Computed values

SiH3SiH2SiH2 adsorbed on Si-terminated CoSi2(111) precovered with 2.7 Me-amd per nm², 1.49 nm² cell, Me-amd: N,N'-dimethylacetamidinate / rev-vdW-DF2 (remark: the layer has a lower arrangement that the search missed) / shortest bond from adsorbate Si to surface Co 2.34 Å / shortest bond from adsorbate Si to surface Si 2.68 Å / longest Si-H bond length within the adsorbate 1.53 Å / longest Si-Si bond length within the adsorbate 2.36 Å